[r²SCAN+rVV10] α-cristobalite SiO2(101) with 4.9 single silanols per nm², band of the rock of CH3 bonded to Si (mixed with the antisymmetric Si-C stretch of CH3 bonded to Si; the 2nd highest in wavenumber of 3 such; 2 modes per cell) at the reacting site before the step O-SiMe3* + MoO2Cl2 → O-MoO2Cl* + SiMe3Cl (earlier: SiMe3(NMe2) binds at O-H and loses NMe2 as HNMe2), 1.6 nm² cell (remark: such values missed their lab check in r2SCAN+rVV10): intensity-weighted ⟨ν̃_harm⟩ = 763 cm⁻¹, harmonic frequency with H replaced by D = 622 cm⁻¹